First-principles data

Within PET-OMat-S (machine-learned potential), the (100) surface of Hf3Ge2 (P4/mbm) (10.6 Å thin film) is found to have a γ_surf of 2.07 J m⁻².